Computed values

Formula & System & Functional & Remark & Ionization potential [eV] \\
\hline
PbSnCl4 & sheet, +4% uniaxial strain along a shortest lattice vector & DFT-PBEsol & - & 6.58 \\
ordered Hf$_{0.5}$Zr$_{0.5}$S$_{2}$ & freestanding sheet, uniaxial strain ε$_{xx}$ = +2.4%, x ∥ shortest lattice vector & DFT-PBE & - & 6.46 \\
BiSbSe3 & sheet & DFT-HSE06 & - & 5.87 \\
InGaSSe & freestanding sheet & r2SCAN+D4 & doubtful & 6.05 \\